Computed values

r2SCAN+rVV10 run on C2H5ClN6PbS (space group P2_1/c) finished: electron mass within layers = 2.9 m_e, electron density of states mass = 4.7 m_e, effective density of conduction states at 300 K = 2.6e+20 per cm³, distance to the next conduction band = 0.00 eV, hole mass = 4.2 m_e, hole mass within layers = 3.1 m_e
r2SCAN+rVV10 run on TbTmS2Cl2 (space group Pmm2) finished: electron mass within layers = 0.89 m_e, electron density of states mass = 1.1 m_e, effective density of conduction states at 300 K = 2.9e+19 per cm³, distance to the next conduction band = 0.19 eV, hole mass = 0.56 m_e, hole mass within layers = 0.37 m_e
r2SCAN+rVV10 run on GaTeCl (space group Pnnm) finished: electron mass within layers = 0.33 m_e, electron density of states mass = 1.4 m_e, effective density of conduction states at 300 K = 4.3e+19 per cm³, distance to the next conduction band = 0.00 eV, hole mass = 0.47 m_e, hole mass within layers = 0.33 m_e
r2SCAN+rVV10 run on In2USnCl8 (space group P-1) finished: electron mass within layers = 26 m_e, electron density of states mass = 12 m_e, effective density of conduction states at 300 K = 1e+21 per cm³, distance to the next conduction band of its spin = 0.00 eV, distance to the conduction bottom of the other spin = 0.74 eV, hole mass = 16 m_e
r2SCAN+rVV10 run on TmPaSe4 (space group C2/m) finished: electron mass within layers = 4.8 m_e, electron density of states mass = 12 m_e, effective density of conduction states at 300 K = 1.1e+21 per cm³, distance to the next conduction band = 0.02 eV, hole mass = 0.69 m_e, hole mass within layers = 0.62 m_e
r2SCAN+rVV10 run on BiPaS4 (space group C2/m) finished: electron mass within layers = 1.8 m_e, electron density of states mass = 6.6 m_e, effective density of conduction states at 300 K = 4.3e+20 per cm³, distance to the next conduction band = 0.11 eV, hole mass = 0.72 m_e, hole mass within layers = 0.56 m_e
r2SCAN+rVV10 run on PaSnBr6 (space group C2/m) finished: electron mass within layers = 4.7 m_e, electron density of states mass = 9.6 m_e, effective density of conduction states at 300 K = 7.4e+20 per cm³, distance to the next conduction band of its spin = 0.06 eV, hole density of states mass = 22 m_e, effective density of valence states at 300 K = 2.6e+21 per cm³
r2SCAN+rVV10 run on Cs2NpBr8 (space group C2/m) finished: electron mass within layers = 5.1 m_e, electron density of states mass = 5.5 m_e, effective density of conduction states at 300 K = 3.3e+20 per cm³, distance to the next conduction band of its spin = 0.04 eV, distance to the conduction bottom of the other spin = 0.63 eV, hole mass = 6.2 m_e
r2SCAN+rVV10 run on Ag2CO2Br2 (space group C2/m) finished: electron mass within layers = 0.44 m_e, electron density of states mass = 0.49 m_e, effective density of conduction states at 300 K = 8.7e+18 per cm³, distance to the next conduction band = 1.80 eV, hole mass = 2.7 m_e, hole mass within layers = 1.9 m_e
r2SCAN+rVV10 run on (H3O)UO2(HSeO3)(SeO4) (space group P2_1/c) finished: electron mass within layers = 40 m_e, electron density of states mass = 24 m_e, effective density of conduction states at 300 K = 2.9e+21 per cm³, distance to the next conduction band = 0.00 eV, hole mass = 12 m_e, hole mass within layers = 9.4 m_e
r2SCAN+rVV10 run on GaIrSe3 (space group P21/m) finished: electron mass within layers = 0.81 m_e, electron density of states mass = 1.8 m_e, effective density of conduction states at 300 K = 5.9e+19 per cm³, distance to the next conduction band = 0.84 eV, hole mass = 1.2 m_e, hole mass within layers = 1.2 m_e
r2SCAN+U+rVV10 run on FeSb2F8 (space group P-1) finished: electron mass within layers = 2.5 m_e, electron density of states mass = 4.6 m_e, effective density of conduction states at 300 K = 2.5e+20 per cm³, distance to the next conduction band of its spin = 0.00 eV, hole density of states mass = 22 m_e, effective density of valence states at 300 K = 2.6e+21 per cm³
r2SCAN+rVV10 run on SnGe2F8 (space group C2/m) finished: electron mass within layers = 0.93 m_e, electron density of states mass = 4.2 m_e, effective density of conduction states at 300 K = 2.2e+20 per cm³, distance to the next conduction band = 2.19 eV, hole mass = 2.7 m_e, hole mass within layers = 2.5 m_e
r2SCAN+rVV10 run on BaPbI4 (space group C2/m) finished: electron mass within layers = 0.39 m_e, electron density of states mass = 0.70 m_e, effective density of conduction states at 300 K = 1.5e+19 per cm³, distance to the next conduction band = 0.83 eV, hole mass = 1.4 m_e, hole mass within layers = 1.3 m_e
r2SCAN+rVV10 run on CdGa2I2Br2 (space group C2/m) finished: electron mass within layers = 0.70 m_e, electron density of states mass = 1.7 m_e, effective density of conduction states at 300 K = 5.5e+19 per cm³, distance to the next conduction band = 1.11 eV, hole mass = 0.86 m_e, hole mass within layers = 0.84 m_e
r2SCAN+rVV10 run on AsO2 (arsenic dioxide) (space group P-1) finished: electron mass within layers = 1.2 m_e, electron density of states mass = 2.0 m_e, effective density of conduction states at 300 K = 7e+19 per cm³, distance to the next conduction band = 0.52 eV, hole mass = 2.4 m_e, hole mass within layers = 2.5 m_e
r2SCAN+rVV10 run on C10H10AgF6N4PS (space group P2_12_12) finished: electron mass within layers = 4.8 m_e, electron density of states mass = 10 m_e, effective density of conduction states at 300 K = 8.3e+20 per cm³, distance to the next conduction band = 0.00 eV, hole mass = 13 m_e, hole mass within layers = 9.4 m_e
r2SCAN+U+rVV10 run on FeScO2Br2 (space group Pmm2) finished: electron mass within layers = 14 m_e, electron density of states mass = 11 m_e, effective density of conduction states at 300 K = 8.7e+20 per cm³, distance to the next conduction band of its spin = 0.03 eV, hole mass = 1.5 m_e, hole mass within layers = 1.0 m_e
r2SCAN+rVV10 run on InSb2S4Cl (space group C2/m) finished: electron mass within layers = 0.34 m_e, electron density of states mass = 1.0 m_e, effective density of conduction states at 300 K = 2.5e+19 per cm³, distance to the next conduction band = 0.03 eV, hole mass = 1.3 m_e, hole mass within layers = 0.97 m_e
r2SCAN+U+rVV10 run on FeScO2Cl2 (space group Pmm2) finished: electron mass within layers = 34 m_e, electron density of states mass = 17 m_e, effective density of conduction states at 300 K = 1.7e+21 per cm³, distance to the next conduction band of its spin = 0.07 eV, hole mass = 4.3 m_e, hole mass within layers = 4.9 m_e
r2SCAN+rVV10 run on ZnPaBr6 (space group C2/m) finished: electron mass within layers = 1.4 m_e, electron density of states mass = 1.9 m_e, effective density of conduction states at 300 K = 6.8e+19 per cm³, distance to the next conduction band of its spin = 0.22 eV, distance to the conduction bottom of the other spin = 0.39 eV, hole density of states mass = 22 m_e
r²SCAN run on NaBeGaCl4 (space group P2_1/m) finished: electron mass within layers = 1.3 m_e, electron density of states mass = 1.4 m_e, effective density of conduction states at 300 K = 4.1e+19 per cm³, distance to the next conduction band = 0.11 eV, hole mass = 1.2 m_e, hole mass within layers = 1.6 m_e
r2SCAN+rVV10 run on NaI·H2O (space group Pmma) finished: electron mass within layers = 0.37 m_e, electron density of states mass = 0.34 m_e, effective density of conduction states at 300 K = 5e+18 per cm³, distance to the next conduction band = 0.68 eV, hole mass = 1.6 m_e, hole mass within layers = 1.7 m_e
r2SCAN+rVV10 run on Nb2Te6I (space group P2_1/c) finished: electron mass within layers = 1.2 m_e, electron density of states mass = 0.97 m_e, effective density of conduction states at 300 K = 2.4e+19 per cm³, distance to the next conduction band = 0.00 eV, hole mass = 1.6 m_e, hole mass within layers = 1.2 m_e